| Crystal | Case | Theory | Remark | Result |
|---|---|---|---|---|
| single-silanol-terminated (101) surface of α-cristobalite SiO₂ with a hydroxyl density of 4.9 nm⁻² | etch step (*O)3Si(CH3) + HCl(g) → (*O)2SiCl(CH3) + *OH (HCl breaking the Si-O back bond), simulation cell of 1.63 nm² | HSE06-D3(BJ)//r2SCAN+rVV10 | not checked against measurements | adsorption energy E_ads before reaction (negative = exothermic) -0.47 eV; E_rxn (product minus isolated reactants) 0.16 eV; product energy relative to the separated reactants at the best site found 0.07 eV |
| clean Si(001)-2×1 with a single Ge atom at the nearest non-bonded equivalent surface site | reaction GeH4(g) → GeH3* + H* (dissociative adsorption) at the two atoms of one dimer (bare Si and bare Si), A = 2.36 nm² per surface cell | rev-vdW-DF2//r2SCAN+rVV10 | not checked against measurements | E_ads before reaction (negative = bound) -0.47 eV; energy change on going from the separated reactants to the product -2.15 eV |
| otherwise hydrogen-terminated Si(001) 2x1 surface | reaction SiH3CH3(g) → SiH3* + CH3* (dissociative adsorption) at neighbouring atoms of two dimers in one row (bare Si and bare Si), A = 2.36 nm² per surface cell | r2SCAN+rVV10 | not checked against measurements | E_ads before reaction (negative = bound) -0.30 eV; energy change on going from the separated reactants to the product -2.49 eV |
| otherwise H-covered 4H-SiC(11-20) | reaction SiHCl3(g) → SiCl3* + H* (dissociative adsorption; SiCl3 goes to the Si atom and H to the C atom) at two bonded surface atoms (bare Si and bare C), 1.07 nm² cell | RPBE//r2SCAN+rVV10 | not checked against measurements | E_ads before reaction (negative = bound) 0.24 eV; energy change on going from the separated reactants to the product -1.84 eV |